First-principles data

Q: What does r²SCAN give for tetragonal TiTa2Au [No. 99]?
A: The Vzz at the Au nucleus is -22.0 ×10²¹ V/m² and the ηQ(Au) is 0.00.